Calculated properties

Si(100)-(2×1) with the dangling bond of every dimer atom saturated by one Cl, surface Si atom (bonded to 3 Si, and to O of the adsorbate; 2.0 Å below the adsorbate-free surface's top heavy atom) beside reacted MoO2Cl2 (turned into Cl3MoO2 (with Cl from the slab, on Si)), at a coverage of 0.85/nm²
functional: r²SCAN+rVV10
remark: other products may be lower
Si-Si bond length (min): 2.36 Å
maximum Si–Si bond length: 2.40 Å
surface–adsorbate Si–O bond length: 1.65 Å